Calculated properties

compound	case	method	Cl-Sn-Cl angle [degrees]
gaseous SnMe2Cl2⁺	doublet, cation of: dichlorodimethyltin	ωB97X-D3(BJ)	111